{"formula": "wurtzite aluminum nitride", "case": "C-B pair (CN–BAl), charge +2, Cs symmetry, atom: the defect's C, with 1 B, 1 N and 2 Al as neighbours", "xc": "r²SCAN", "on-site force constant along the stiffest axis (all other atoms fixed) [eV/Å²]": 33.9, "second-largest eigenvalue of the single-atom Hessian (all other atoms frozen) [eV/Å²]": 12.2, "on-site force constant along the softest direction (all other atoms fixed) [eV/Å²]": 8.41}
{"formula": "2H-tungsten disulfide", "sg": "P63/mmc, no. 194", "case": "C-C pair (CS–CS), 2H polytype, at the measured lattice, charge -2, D3h symmetry, atom: one of the defect's two C, with 1 C and 3 W as neighbours", "xc": "r²SCAN", "on-site force constant along the stiffest axis (all other atoms fixed) [eV/Å²]": 22.7, "second-largest eigenvalue of the single-atom Hessian (all other atoms frozen) [eV/Å²]": 22.5, "on-site force constant along the softest direction (all other atoms fixed) [eV/Å²]": 14.3}
{"formula": "3C-silicon carbide", "sg": "F-43m, no. 216", "case": "B-B pair (BSi–BSi), 3C polytype, charge 0, Cs symmetry, atom: the defect's B with the shorter distance to its nearest C, with 4 C as neighbours", "xc": "r²SCAN", "on-site force constant along the stiffest axis (all other atoms fixed) [eV/Å²]": 24.5, "second-largest eigenvalue of the single-atom Hessian (all other atoms frozen) [eV/Å²]": 17.9, "on-site force constant along the softest direction (all other atoms fixed) [eV/Å²]": 8.03}